monoclinic Nb₆C₅, +1.2% biaxial strain in the (001) plane by DFT (PBEsol) → largest C–ligand distance in the first coordination shell 2.268 Å, perpendicular strain ε⊥ along the (001) normal -0.797 %
Ti4CN3 (space group Pmmm), at 12 GPa by DFT (PBEsol) → largest C–ligand distance in the first coordination shell 2.101 Å, dilatation ΔV/V -3.721 %
orthorhombic WSiC₂ (space group Pmn2₁), +0.75% biaxial strain in the (010) plane by DFT (PBEsol) → largest C–ligand distance in the first coordination shell 2.115 Å, perpendicular strain ε⊥ along the (010) normal -0.674 %
W2C (space group Pbcn), -1.6% biaxial strain in the (001) plane by DFT (PBE) → largest C–ligand distance in the first coordination shell 2.122 Å, perpendicular strain ε⊥ along the (001) normal 1.386 %